{"compound": "adsorbed SiCl₄ on hydroxylated alpha-Al₂O₃(0001), 15.3 bridging OH/nm²", "system": "adsorbed as the whole molecule, 0.73 per square nanometre", "method": "RPA@PBEsol//r²SCAN+rVV10", "remark": "not checked against measurements", "ΔE_ads (negative means binding) [eV]": -0.30}
{"compound": "wet-etch step in which HBr in water breaks the Ta-O bond of the Ta₂O₅ cluster model TaO(OH)₂-OTaO(OH)₂", "system": "3 more waters included explicitly, 1 mol dm⁻³ etchant with its components already associated, metal first takes up the new ligand", "method": "LC-ωPBE-D3(BJ)/SMD//B3LYP-D4", "remark": "this method missed its lab check; the change with temperature is unreliable; the metal has fewer neighbors than in many solids, so may react far more easily than its film; the metal may hold too few waters; ωB97M-V's barriers on metals are below measured ones; forms with a further bridge, which can be much lower, were left out", "common logarithm of the transition-state theory (TST) rate per bond per second with 1 molar pre-associated etchant at 80 °C": 3.6}
{"compound": "Mo(CO)₆ on an initially clean (110) surface of InP", "system": "adsorbed as the whole molecule, 0.68 per square nanometre", "method": "r²SCAN+rVV10", "remark": "this method missed its lab check", "ΔE_ads (negative means binding) [eV]": -0.64}
{"compound": "zinc-blende GeSi", "system": "Zr(Ge), μi = μi(pure element) for every species", "method": "r²SCAN with HSE06 band edges", "remark": "not checked against measurements", "ΔHf (EF = E_VBM + Eg/2) [eV]": 2.16, "lowest-formation-energy charge state at midgap [e]": 0.00}
{"compound": "bare (001) surface of C54-TiSi₂", "system": "surface Ti atom (bonded to 8 Si, and to N of the adsorbate; level with the adsorbate-free surface's top heavy atom) beside intact adsorbed NF3, adsorbed at an areal density of 0.64/nm²", "method": "r²SCAN on r²SCAN+rVV10 geometries", "remark": "the thin slab distorts; the surface is metastable, as it has a lower form; at best metastable, as a reacted form is lower", "atoms-in-molecules (AIM) charge on Ti in the ground state [e]": 1.24, "Q_Bader of Ti (final state, incl. core-hole charge) [e]": 0.84}
{"compound": "S at the coincidence interface of Cu(111) with Ta-terminated trigonal Ta2N(0001)", "system": "one solute atom per 0.72 nm², matched at 13:9 surface cells, rotated by 13.9°, Ta2N strained by -1.2% and -1.2%", "method": "RPBE", "remark": "the same calculation in r2SCAN missed its lab check; an idealized interface, with no sites tried inside the Ta2N; the conductor would break within itself first", "Rice-Wang change in cleavage work per impurity atom (negative when embrittling), impurity left on the Ta₂N side of the cleaved interface [eV]": -3.32}
{"compound": "Ge dangling bond back-bonded to three Ge atoms near the HfO₂/Ge(001) interface", "system": "0.7 Å into the Ge from interface 2, the lower (001) face of Ge against HfO2, total charge 0, reaction: Ge• + H2 → Ge-H + H", "method": "r²SCAN+rVV10", "remark": "one path at one site in one model; the released atom ends up bonded, not free; an end point may not be fully relaxed; more than one step, with one saddle converged; not checked against measurements", "relative energy of the transition state (zero: separated neutral dangling bond and H₂ gas molecule) [eV]": 1.22}
{"compound": "gaseous HfF(NMe2)", "system": "name: (dimethylamido)fluorohafnium", "method": "B2GP-PLYP-D3(BJ)//ωB97X-D3(BJ)", "remark": "not checked against measurements", "IP_vert [eV]": 6.66, "adiabatic ionization energy [eV]": 6.45, "EA (vertical) [eV]": 0.19, "adiabatic electron affinity EA_ad [eV]": 0.32, "anion vertical electron detachment energy (VEDE) [eV]": 0.44}
{"compound": "SiH₃(NiPr₂) on the bare (010) surface of orthorhombic NiSi (Pnma, b the shortest lattice parameter)", "system": "adsorbed as the whole molecule, 0.89 per square nanometre", "method": "r²SCAN+rVV10", "remark": "the thin slab distorts; the surface is metastable, as it has a lower form", "E_def,surf [eV]": 0.41, "deformation energy of the adsorbate [eV]": 1.99, "interaction term of the adsorption energy, with adsorbate and surface in their deformed geometries [eV]": -4.18, "nonlocal dispersion contribution to the adsorption energy [eV]": -0.75}
{"compound": "β-Si₃N₄(0001) (NH₂: 6.0 nm⁻², NH: 6.0 nm⁻²)", "system": "band of the antisymmetric deformation of CH3 bonded to N (4 modes per cell) at the reacting site after the step N-H* + SiMe2(NMe2)2 → N-SiMe2(NMe2)* + HNMe2, cell area 1.5 nm²", "method": "rev-vdW-DF2", "remark": "such values missed their lab check in r2SCAN+rVV10; the product may have lower forms", "intensity-weighted centroid of the harmonic frequencies [cm^-1]": 1442}
{"compound": "gas-phase reaction InMe2(OtBu) → InMe(OtBu) + Me", "method": "a collision-limit estimate on PBE0-D3(BJ)", "remark": "not checked against measurements", "upper-limit estimate of log10(k∞ / s⁻¹) at T = 200 °C": -9.2, "upper-limit estimate of log10(k∞ / s⁻¹) at T = 300 °C": -4.4, "upper-limit estimate of log10(k∞ / s⁻¹) at T = 400 °C": -1.1}
{"compound": "bare tungsten(110)", "system": "reaction MoCl5 → MoCl4* + Cl*, 1.13 nm² supercell", "method": "optB88-vdW//r²SCAN+rVV10", "remark": "r2SCAN+rVV10 missed its lab check on barriers; a lower, reacted state exists", "activation barrier from the adsorbed state [eV]": 0.05}
{"compound": "inward diffusion of B at the Si-terminated tetragonal MoSi2(112) surface", "system": "1.2 B atoms/nm², from its most stable site up to 2.15 Å deep to that 2.15 to 4.3 Å deep", "method": "BEEF-vdW on rescaled rev-vdW-DF2 geometries", "remark": "not checked against measurements; a lower route may have been missed", "zero-point-exclusive overall barrier height [eV]": 1.58}
{"compound": "TaC", "space_group": "Fm-3m", "system": "Al migration by the vacancy mechanism, on C's site, paired with a vacancy of C", "method": "r2SCAN meta-GGA", "remark": "not checked against measurements", "binding energy of the solute–vacancy pair (positive values mean binding) [eV]": 0.17}
{"compound": "the reaction Pt(CH2)* → Pt* + CH2* on Si-terminated PtSi(011) (axes b < a < c)", "method": "r²SCAN+rVV10//rev-vdW-DF2", "remark": "the same calculation in rev-vdW-DF2 missed its lab check; the saddle has no imaginary mode on a rigid slab", "Ea from the adsorbed reactant [eV]": 0.50}
{"compound": "Ir(111) with a quarter monolayer of O adsorbed at fcc hollows in a (2×2) pattern", "system": "O atom (in C5MoO5; bonded to C; O-C 1.15 Å; one of 2 alike) of reacted Mo(CO)6 (split into C5MoO5 (on Ir and O) and CO (on Ir)), adsorbed at an areal density of 0.98/nm²", "method": "RPBE ΔSCF on r²SCAN+rVV10 geometries", "remark": "its lab check passed, but had no case like this; other products may be lower", "O 1s core-electron binding energy (CEBE) from EF on a scale anchored to one measured line [eV]": 531.75}